DFT results

## a-Al2O3/a-InGaZn4O7 interface with a nearby oxygen vacancy, 6.7 Å into the amorphous InGaZn4O7 from interface 2, total charge +2, reaction: H in the O vacancy + H on a nearby anion → the vacancy + H2
DFT (r2SCAN) results
remark: one path at one site in one model; may include a change elsewhere in the stack; only H's modes are counted; not checked against measurements
zero-point energy correction to the forward activation energy, with hydrogen: -0.139 eV
ZPE correction to the forward barrier (D): -0.098 eV
ΔZPE‡_rev (H): -0.035 eV
zero-point contribution to the barrier of the back reaction with deuterium: -0.025 eV
zero-point energy contribution to ΔE of reaction, with hydrogen: -0.104 eV
ΔE_ZPE (reaction, D): -0.074 eV

## a regular Si-O bond near the interface of SiO2 on the polar faces of 4H-SiC, 0.1 Å into the amorphous SiO2 from interface 1, the Si face, (0001), of 4H-SiC against SiO2, total charge 0, reaction: Si-O + H2O → Si-OH + H-O
DFT (r2SCAN) results
remark: one path at one site in one model; the bonds that change differ from those named; more than one step, with one saddle converged; only H's modes are counted, with one too many at the saddle; not checked against measurements
zero-point energy correction to the forward activation energy, with hydrogen: 0.040 eV
ZPE correction to the forward barrier (D): 0.028 eV
ΔZPE‡_rev (H): 0.011 eV
zero-point contribution to the barrier of the back reaction with deuterium: 0.008 eV
zero-point energy contribution to ΔE of reaction, with hydrogen: 0.029 eV
ΔE_ZPE (reaction, D): 0.021 eV

## threefold-coordinated Si with a dangling bond and three Si neighbours near the interface of SiO2 with Si0.75Ge0.25(001) pseudomorphically strained to Si, 0.8 Å into the Si0.75Ge0.25 from interface 2, total charge 0, reaction: Si• + NH3 → Si-NH2 + H
DFT (r2SCAN) results
remark: one path at one site in one model; the bonds that change differ from those named; the released atom ends up bonded, not free; the products have a lower arrangement; only H's modes are counted; not checked against measurements
zero-point energy correction to the forward activation energy, with hydrogen: -0.243 eV
ZPE correction to the forward barrier (D): -0.172 eV
ΔZPE‡_rev (H): -0.084 eV
zero-point contribution to the barrier of the back reaction with deuterium: -0.059 eV
zero-point energy contribution to ΔE of reaction, with hydrogen: -0.159 eV
ΔE_ZPE (reaction, D): -0.112 eV

## a-Al2O3/a-InGa3Zn2O8 interface with a nearby oxygen vacancy, 5.2 Å into the amorphous Al2O3 from interface 1, total charge +2, reaction: H in the O vacancy + H on a nearby anion → the vacancy + H2
DFT (r2SCAN) results
remark: one path at one site in one model; the H2 is bound to the site; the reactants have a lower arrangement; the products have a lower arrangement; only H's modes are counted; not checked against measurements
zero-point energy correction to the forward activation energy, with hydrogen: -0.134 eV
ZPE correction to the forward barrier (D): -0.095 eV
ΔZPE‡_rev (H): -0.036 eV
zero-point contribution to the barrier of the back reaction with deuterium: -0.025 eV
zero-point energy contribution to ΔE of reaction, with hydrogen: -0.098 eV
ΔE_ZPE (reaction, D): -0.070 eV

## a-HfO2/a-SiO2 interface with a nearby oxygen vacancy, 5.4 Å into the amorphous SiO2 from interface 1, total charge 0, reaction: Si-Si + H2 → Si-H + H-Si
DFT (r2SCAN) results
remark: one path at one site in one model; the products have a lower arrangement; only H's modes are counted; not checked against measurements
zero-point energy correction to the forward activation energy, with hydrogen: 0.093 eV
ZPE correction to the forward barrier (D): 0.066 eV
ΔZPE‡_rev (H): -0.111 eV
zero-point contribution to the barrier of the back reaction with deuterium: -0.079 eV
zero-point energy contribution to ΔE of reaction, with hydrogen: 0.204 eV
ΔE_ZPE (reaction, D): 0.144 eV

## near-interface N dangling bond back-bonded to two Si for Si4O5N2 on Si(001), 3.7 Å into the amorphous Si4O5N2 from interface 2, total charge +1, reaction: N-H + H on an anion → bare N + H2
DFT (r2SCAN) results
remark: one path at one site in one model; only H's modes are counted; not checked against measurements
zero-point energy correction to the forward activation energy, with hydrogen: -0.338 eV
ZPE correction to the forward barrier (D): -0.239 eV
ΔZPE‡_rev (H): -0.058 eV
zero-point contribution to the barrier of the back reaction with deuterium: -0.041 eV
zero-point energy contribution to ΔE of reaction, with hydrogen: -0.279 eV
ΔE_ZPE (reaction, D): -0.198 eV

## an N vacancy near the interface of Al2O3 on Al0.25Ga0.75N(0001), 4.0 Å into the Al0.25Ga0.75N from interface 1, the Ga face, (0001), of Al0.25Ga0.75N against Al2O3, total charge +2, reaction: H in the N vacancy → the vacancy + H on a nearby anion
DFT (r2SCAN) results
remark: one path at one site in one model; the products have a lower arrangement; only H's modes are counted; not checked against measurements
zero-point energy correction to the forward activation energy, with hydrogen: -0.003 eV
ZPE correction to the forward barrier (D): -0.002 eV
ΔZPE‡_rev (H): -0.152 eV
zero-point contribution to the barrier of the back reaction with deuterium: -0.108 eV
zero-point energy contribution to ΔE of reaction, with hydrogen: 0.149 eV
ΔE_ZPE (reaction, D): 0.105 eV

## regular Si-O bond near the interface of HfO2/SiO2 on Si0.75Ge0.25(001) strained to Si, 0.5 Å into the amorphous SiO2 from interface 1, the upper (001) face of Si0.75Ge0.25 against SiO2, total charge 0, reaction: Si-O + H2 → Si-H + H-O
DFT (r2SCAN) results
remark: one path at one site in one model; may include a change elsewhere in the stack; the reactants have a lower arrangement; only H's modes are counted; not checked against measurements
zero-point energy correction to the forward activation energy, with hydrogen: 0.031 eV
ZPE correction to the forward barrier (D): 0.022 eV
ΔZPE‡_rev (H): -0.144 eV
zero-point contribution to the barrier of the back reaction with deuterium: -0.102 eV
zero-point energy contribution to ΔE of reaction, with hydrogen: 0.175 eV
ΔE_ZPE (reaction, D): 0.124 eV

## non-defect O atom near the interface of a-InGaZnO4 with an a-HfO2 overlayer, 0.7 Å into the amorphous HfO2 from interface 2, total charge +1, reaction: O-H → H on another O, sought towards the channel's middle
DFT (r2SCAN) results
remark: one path at one site in one model; the reactants have a lower arrangement; only H's modes are counted; not checked against measurements
zero-point energy correction to the forward activation energy, with hydrogen: -0.139 eV
ZPE correction to the forward barrier (D): -0.098 eV
ΔZPE‡_rev (H): -0.146 eV
zero-point contribution to the barrier of the back reaction with deuterium: -0.103 eV
zero-point energy contribution to ΔE of reaction, with hydrogen: 0.007 eV
ΔE_ZPE (reaction, D): 0.005 eV

## threefold-coordinated Si atom with one dangling bond and three Si neighbours, near the interface between HfSiO4 and Si(001), 0.6 Å into the Si from interface 1, the upper (001) face of Si against HfSiO4, total charge 0, reaction: Si• + H2 → Si-H + H
DFT (r2SCAN) results
remark: one path at one site in one model; the released atom ends up bonded, not free; the products have a lower arrangement; only H's modes are counted; the same calculation in HSE06 missed its lab check
zero-point energy correction to the forward activation energy, with hydrogen: -0.143 eV
ZPE correction to the forward barrier (D): -0.102 eV
ΔZPE‡_rev (H): -0.043 eV
zero-point contribution to the barrier of the back reaction with deuterium: -0.031 eV
zero-point energy contribution to ΔE of reaction, with hydrogen: -0.100 eV
ΔE_ZPE (reaction, D): -0.071 eV

## O-vacancy defect near the interface between SiO2 and GaN(1-100), 0.7 Å into the amorphous SiO2 from interface 1, total charge +1, reaction: H in the O vacancy → the vacancy + H on a nearby anion
DFT (r2SCAN) results
remark: one path at one site in one model; only H's modes are counted; not checked against measurements
zero-point energy correction to the forward activation energy, with hydrogen: -0.098 eV
ZPE correction to the forward barrier (D): -0.070 eV
ΔZPE‡_rev (H): -0.155 eV
zero-point contribution to the barrier of the back reaction with deuterium: -0.109 eV
zero-point energy contribution to ΔE of reaction, with hydrogen: 0.056 eV
ΔE_ZPE (reaction, D): 0.040 eV

## O vacancy near the interface of amorphous HfO2 on one-layer MoS2, 1.1 Å into the amorphous HfO2 from interface 1, total charge +2, reaction: H in the O vacancy + H on a nearby anion → the vacancy + H2
r2SCAN+rVV10 results
remark: one path at one site in one model; may include a change elsewhere in the stack; the reactants have a lower arrangement; only H's modes are counted; not checked against measurements
zero-point energy correction to the forward activation energy, with hydrogen: -0.125 eV
ZPE correction to the forward barrier (D): -0.089 eV
ΔZPE‡_rev (H): -0.065 eV
zero-point contribution to the barrier of the back reaction with deuterium: -0.046 eV
zero-point energy contribution to ΔE of reaction, with hydrogen: -0.060 eV
ΔE_ZPE (reaction, D): -0.043 eV

## non-defect O atom near the interface of a-InGaZnO4 with an a-Al2O3 overlayer, 0.6 Å into the amorphous Al2O3 from interface 1, total charge +1, reaction: O-H → H on another O, sought towards the channel's middle
DFT (r2SCAN) results
remark: one path at one site in one model; only H's modes are counted; not checked against measurements
zero-point energy correction to the forward activation energy, with hydrogen: -0.147 eV
ZPE correction to the forward barrier (D): -0.104 eV
ΔZPE‡_rev (H): -0.136 eV
zero-point contribution to the barrier of the back reaction with deuterium: -0.096 eV
zero-point energy contribution to ΔE of reaction, with hydrogen: -0.012 eV
ΔE_ZPE (reaction, D): -0.008 eV

## a-HfO2/a-In3GaZn2O8 interface with a nearby oxygen vacancy, 6.3 Å into the amorphous In3GaZn2O8 from interface 2, total charge 0, reaction: the O vacancy + H2 → 2 H on its cations
DFT (r2SCAN) results
remark: one path at one site in one model; may include a change elsewhere in the stack; only H's modes are counted; not checked against measurements
zero-point energy correction to the forward activation energy, with hydrogen: -0.058 eV
ZPE correction to the forward barrier (D): -0.041 eV
ΔZPE‡_rev (H): -0.055 eV
zero-point contribution to the barrier of the back reaction with deuterium: -0.039 eV
zero-point energy contribution to ΔE of reaction, with hydrogen: -0.003 eV
ΔE_ZPE (reaction, D): -0.002 eV

## an As dangling bond (backed by two Ga) near the interface of Al2O3 on As-terminated GaAs(001), 0.7 Å into the GaAs from interface 1, the upper As-terminated (001) face of GaAs against Al2O3, total charge 0, reaction: As-H → bare As + H in a nearby bond
DFT (r2SCAN) results
remark: one path at one site in one model; the bonds that change differ from those named; only H's modes are counted; not checked against measurements
zero-point energy correction to the forward activation energy, with hydrogen: -0.093 eV
ZPE correction to the forward barrier (D): -0.066 eV
ΔZPE‡_rev (H): -0.097 eV
zero-point contribution to the barrier of the back reaction with deuterium: -0.068 eV
zero-point energy contribution to ΔE of reaction, with hydrogen: 0.004 eV
ΔE_ZPE (reaction, D): 0.003 eV

## Ga dangling bond backed by two As atoms and one O atom near the Al2O3 interface with the cation-terminated (001) face of In0.5Ga0.5As, 0.5 Å into the In0.5Ga0.5As from interface 2, the lower cation-terminated (001) face of In0.5Ga0.5As against Al2O3, total charge 0, reaction: Ga-H + H′2 → Ga-H′ + HH′
DFT (r2SCAN) results
remark: one path at one site in one model; the reactants have a lower arrangement; only H's modes are counted; not checked against measurements
zero-point energy correction to the forward activation energy, with hydrogen: 0.010 eV
ZPE correction to the forward barrier (D): 0.007 eV
ΔZPE‡_rev (H): -0.047 eV
zero-point contribution to the barrier of the back reaction with deuterium: -0.033 eV
zero-point energy contribution to ΔE of reaction, with hydrogen: 0.056 eV
ΔE_ZPE (reaction, D): 0.040 eV